r2SCAN on HSE06 geometries run on HfZrO4 [Pc], La on Hf's site next to Si on Hf's site, polar orthorhombic phase, Hf and Zr in alternate (001) planes, charge 0, spin 1/2, about C1 symmetry, nucleus: Zr with 7 O at 2.06 to 2.33 Å, 2.17 Å from the atom with the most spin (remark: a lower, rearranged state exists; the isotropic part lacks core polarization; in a test radical the isotropic part was over 25% off the all-electron value) finished: ⁹¹Zr anisotropic hyperfine coupling constant b (A∥ = a + 2b) = -2.94 MHz
HSE06 hybrid DFT run on monoclinic ZrO2 [P21/c], C on O's site next to Ga on Zr's site, charge +2, spin 1/2, on the O site with 3 Zr at a mean 2.09 Å, about C1 symmetry, nucleus: Zr with 7 O at 2.05 to 2.30 Å, 3.47 Å from the atom with the most spin (remark: the isotropic part lacks core polarization) finished: ⁹¹Zr anisotropic hyperfine coupling constant b (A∥ = a + 2b) = -1.49 MHz